Q: What does r²SCAN give for a neutral arsenic self-interstitial (As_{i}) in orthorhombic Al2As3Ga2P (Fmm2, orthorhombic) (supercell size: 40 atoms, reference: pure elements)?
A: The defect formation energy is 4.00 eV.